At the rev-vdW-DF2 on r²SCAN+rVV10 geometries level, the reaction Si-O + HCl → Si-Cl + H-O of one molecule with one Si-O bond in methylated silica glass (SiCOH) with three Si atoms per methyl group (simulation cell Si30C10O55H30) (attack at the Si of one SiO4 unit, 1.62 Å bond taken as typical, leaving O shared by 2 Si with a bridging angle of 137°) (remark: not checked against measurements; the glass is a bond-switching model) shows a pre-reaction complex (PRC) formation energy from the free gas molecule and the empty glass host of -0.10 eV.

At the r²SCAN on r²SCAN+rVV10 geometries level, the reaction Si-O + HF → Si-F + H-O of one molecule with one Si-O bond in amorphous SiO2 (at one 1.63 Å bond picked as typical, with the attacked Si bonded to 4 O, and the leaving O to 2 Si at an angle of 126° to the bond) (remark: not checked against measurements; a learned potential made the glass) shows a pre-reaction complex (PRC) formation energy from the free gas molecule and the empty glass host of -0.32 eV.

According to r²SCAN+rVV10, the reaction Si-CH3 + H2 → Si-H + CH4 of one molecule with one Si-CH3 bond in amorphous hydrogenated silicon carbonitride (a-SiCN:H) containing 39 at.% hydrogen (Si36N22C28H54 model) (site selected for a low-lying product state, Si–C distance 1.85 Å, first shell of 2 N and 2 C for the attacked Si, 3 H and 1 Si for the leaving C, Si–C–neighbor angles 108°, 110°, 114°) (remark: not checked against measurements; the glass is a bond-switching model) has a pre-reaction complex (PRC) formation energy from the free gas molecule and the empty glass host of -0.05 eV.

At the r²SCAN+rVV10 level, the reaction Si-O + H2 → Si-H + H-O of one molecule with one Si-O bond in phosphosilicate glass (P/Si molar ratio 0.125, simulated as Si32P4O74) (attack on the Si of an SiO4 unit at one 1.63 Å bond chosen for a low saddle point, leaving O shared by 2 Si with a bridging angle of 127°) (remark: not checked against measurements; the glass is a bond-switching model) shows a pre-reaction complex (PRC) formation energy from the free gas molecule and the empty glass host of -0.11 eV.